bare cubic TaN(100), distorted versus amorphous SiO2 with 4.1 OH per nm², initial uptake of tricarbonyl(1,3-cyclohexadiene)ruthenium with no inhibitor, P_prec = 10 Pa by transition-state theory on optB88-vdW//r²SCAN+rVV10 (no better than guessing on published processes) (remark: r2SCAN+rVV10 missed its lab check on sticking probabilities; first steps on ideal surfaces, not a film's selectivity; one patch of a glass that a learned potential made; the limits are for a further step that takes 1 s or no time; the slab has a lower form; this approach missed its lab check on selectivity; uptake on SiO2 may be too low; uptake on TaN(100) may be too high) => lower limit of log10 of the uptake rate on TaN(100) over that on SiO2 at 150 °C 1.5, lower limit of log10 of the uptake rate on TaN(100) over that on SiO2 at 250 °C 2.3, lower limit of log10 of the uptake rate on TaN(100) over that on SiO2 at 350 °C 2.8, upper limit of lg(R_TaN(100)/R_SiO2) at T = 150 °C 10.0, upper limit of lg(R_TaN(100)/R_SiO2) at T = 250 °C 10.7, upper limit of lg(R_TaN(100)/R_SiO2) at T = 350 °C 9.7